Calculated properties

GaTi [P4/nmm], in the TiAl lattice by DFT (LDA) => calculated energy band gap 0.00 eV
ordered Ta0.75Nb0.25C [Cmmm] by MS2 => cell volume per atom 11.1 A^3/atom